ordered Sc₀.₅Al₀.₅N (space group Pmc2₁), +0.75% axial strain in the [010] direction; TM; atomic volume: 11.9 Å^3/atom
Mo4PdSi5 (space group P4/mmm); PBEsol (remark: without LO-TO splitting); ω_max(Γ): 301 1/cm
ordered YSc₀.₅In₀.₅N₂ (space group I4/mmm); PBEsol; ΔHf: -1.37 eV per atom
ordered Mg₀.₄Cd₀.₆Se₀.₆Te₀.₄ (space group R3m), -2.4% axial strain in the [0001] direction; PBEsol; lowest zone-center optical phonon frequency (negative if imaginary): 21.36 1/cm
Zr₂Ta₂Au (space group I4/mmm); PET-OMAD-S (machine-learned potential) (remark: without LO-TO splitting); ω_max(Γ): 196 1/cm
La₂InSi (space group Amm2); PBEsol; lowest zone-center optical phonon frequency (negative if imaginary): 80.08 1/cm; λe-ph: 0.529; electron mean free path (EMFP) at 300 K: 2.379 nm
YHfAu4 (space group P4/mmm); r2SCAN; bulk resistivity at room temperature: 18.3 uOhm cm
Ca3NF3 (space group Pm-3m); r2SCAN; directionally averaged hole effective mass (harmonic mean): 0.686 m₀
TaPd6Al (space group P4/mmm); HSE06; ΔHf: -0.75 eV per atom
Li₂CdCl₂Br₂ (space group Cmmm); r2SCAN+D4; lowest zone-center optical phonon frequency (negative if imaginary): 62.02 1/cm; relative permittivity εr (electronic contribution, averaged over directions): 3.293; directionally averaged long-wavelength refractive index: 1.815
ordered Cd₀.₄Mg₀.₆S₀.₆Se₀.₄ (space group Imm2); r2SCAN (remark: without LO-TO splitting); ω_max(Γ): 374 1/cm
ordered GaSe₀.₅S₀.₅ (space group R3m), +0.5% axial strain in the [11̄00] direction; HSE06+D3(BJ); lowest zone-center optical phonon frequency (negative if imaginary): 24.63 1/cm
Ge3Si (space group P-4m2), at 8 GPa; PBEsol; volumetric change: -8.292 %
Cs2GeP2 (space group Ibam); MS-PBEl; ΔHf: -0.43 eV per atom
Ag₂CdGeSeTe₃ (space group Cm), -1% axial strain in the [100] direction; r2SCAN; unit-cell parameter a: 8.690 Å; b: 8.895 Å; c: 7.642 Å; theoretical density: 5.851 g/cm3; average nearest-neighbour interatomic distance: 2.582 Å; shortest Se nearest-neighbour distance: 2.408 Å
Cd₄Mg₂STe₅ (space group P3m1); PBEsol; incompressibility: 41 GPa
HgZn2Se3 (space group C2); Stillinger-Weber (force field); lowest zone-center optical phonon frequency (negative if imaginary): 42.09 1/cm
RbAgBr2 (space group R-3m), on the lattice of RbKBr2; GW (G0W0@r2SCAN); calculated smallest valence-to-conduction band gap at the same k-point: 4.240 eV
HgIn4As4Se (space group R3m); PBEsol (remark: without LO-TO splitting); ω_max(Γ): 219 1/cm
alpha-Ge₃N₄, biaxially strained by +3.6% in the (112̄0) plane; HSE06; calculated smallest valence-to-conduction band gap at the same k-point: 3.364 eV
ordered Sn₀.₃Si₀.₇ (space group I4̄m2), +3% axial strain in the [110] direction; r2SCAN (remark: doubtful: the average over energy may be far from the value at the Fermi level itself, and can even change the other way); DOS near EF (about ±0.2 eV): 0.122 states/eV per atom
ordered ScSe₀.₅Te₀.₅ (space group R3m); HSE06; DOS near EF (about ±0.2 eV): 0.465 states/eV per atom; mean Fermi speed: 3.595 10⁵ m/s
AuInS₂ (space group Pmn2₁); PET-OMAD-S (machine-learned potential) (remark: without LO-TO splitting); ω_max(Γ): 331 1/cm
Pb3Sn2HgTe6 (space group C2/m); PBEsol; DOS near EF (about ±0.4 eV): 0.276 states/eV per atom
Hf₂Mn₂Al₃ (space group P6/mmm); r2SCAN+SOC (remark: not the ground state); magnetization M: 0.90 Bohr magnetons per atom
cubic BaF2 (space group Fm-3m), started as C2/m; BLYP; ΔE vs. fluorite phase: -0.03 meV per atom
Ga3AsSb2 (space group Pmm2); mBJ; calculated band gap: 0.64 eV
Na₃TeF (space group Pm3̄m); HSE06 (remark: without LO-TO splitting); ω_max(Γ): 232 1/cm
TaAg2In (space group F-43m); PET-OMAD-S (machine-learned potential); atomic volume: 17.9 Å^3/atom
Zn2GeO4 (space group Imma), on the lattice of Zn2SiO4; r2SCAN; lowest zone-center optical phonon frequency (negative if imaginary): 100.6 1/cm; relative permittivity εr (electronic contribution, averaged over directions): 3.998; directionally averaged long-wavelength refractive index: 2.000 [measured: unstrained Zn2GeO4 (hexagonal, R-3): refractive index 1.769 (at 589 nm, in the basal plane)]
Ga3Al3TeSe2S3 (space group P31m), -2% biaxial strain in the (0001) plane; PET-OMat-S+D3(BJ) (machine-learned potential); elastic strain energy: 7.331 meV per atom; ⟨σ∥⟩ (tension positive): -2.527 GPa
Cd₃Cu (space group Pmm2), in the unit cell of Ag₃Cu; HSE06; DOS near EF (about ±0.2 eV): 0.209 states/eV per atom